{"compound": "YBi3C6N12", "space_group": "R3, #146", "method": "CAM-B3LYP", "remark": "doubtful: it includes the strain energy of another functional's geometry", "E_mix (ref. Y2C3N6 and Bi2C3N6, both R-3c) [meV atom⁻¹]": -1.794}